First-principles data

- diarsenic pentoxide (As2O5) [#52]: HSE06 formation energy per atom -1.11 eV/atom [experiment: As2O5 (P212121): formation enthalpy = -1.37 eV/atom (298 K)]
- Si2TeO7 [Pa-3]: r2SCAN formation energy per atom -2.13 eV/atom
- BaSrBe4N4 [#123]: r2SCAN+rVV10 formation energy per atom -1.17 eV/atom
- strontium manganate(VI) (SrMnO4) [#14]: r2SCAN formation energy per atom -2.18 eV/atom
- Na3V(SO4)3 [#148]: r2SCAN formation energy per atom -1.91 eV/atom
- Ba2BeSiO2N2 [#12]: r2SCAN+rVV10 formation energy per atom -2.19 eV/atom
- Ni2Zr25Br48 [#160]: r2SCAN+rVV10 formation energy per atom -1.40 eV/atom
- BiAuO3 [Pnma]: HSE06+D3 formation energy per atom -0.54 eV/atom
- Ag5Cl [P-3m1]: r2SCAN formation energy per atom -0.07 eV/atom
- Cu2Ga2Al4TeS9 [P1]: r2SCAN formation energy per atom -0.93 eV/atom
- Ti6Al2O [Fm-3m]: r2SCAN formation energy per atom -0.91 eV/atom
- (H3O)PbFe5(HSO4)6(SO4)6 [P1]: r2SCAN+U formation energy per atom -1.48 eV/atom